1. In₂AlAs₃ (Cm), lead substitutional on aluminum (PbAl), 1-in-5 replacement: TPSS calculated widest gap near the Fermi level 0.262 eV, calculated gap between filled and empty levels 0.000 eV
2. Bi₂Sb₂SeTe₅ (Cm): r2SCAN+D3(BJ) calculated widest gap near the Fermi level 0.416 eV, calculated gap between filled and empty levels 0.416 eV
3. y-yttrium pyrosilicate: PBE0 calculated widest gap near the Fermi level 7.814 eV, calculated gap between filled and empty levels 7.814 eV
4. Cu2ZnSnS4 (I-42m): PBE+U calculated widest gap near the Fermi level 0.508 eV, calculated gap between filled and empty levels 0.508 eV
5. Ge₂Si (Imma): GGA-PBE calculated widest gap near the Fermi level 0.424 eV, calculated gap between filled and empty levels 0.424 eV
6. HfSnS₂Se₂ (Pm), neutral selenium-on-tin antisite (SeSn), 24-atom simulation cell: r2SCAN+rVV10 calculated widest gap near the Fermi level 0.627 eV, calculated gap between filled and empty levels 0.627 eV
7. Al₃BP₄ (Cm), neutral aluminum vacancy (VAl) (site 2 of 3), 32-atom simulation cell: GGA-PBE (remark: doubtful: the cell, or its vacuum, may be too small for this result) calculated widest gap near the Fermi level 0.415 eV, calculated gap between filled and empty levels 0.000 eV
8. Cd₅ZnSe₃Te₃ (Cm), neutral selenium-on-tellurium antisite (SeTe) (next to 3 Cd and 1 Zn), 36-atom simulation cell: HSE06@PBE calculated widest gap near the Fermi level 1.183 eV, calculated gap between filled and empty levels 1.183 eV